At the DFT-PBEsol level, NiCoPt2Fe10Mn2 (Imm2) shows a net moment of 2.23 μB/atom.